First-principles data

[r²SCAN+D3(BJ)] intermetallic YRhAgZn in F-43m: calculated band gap = 0.0 eV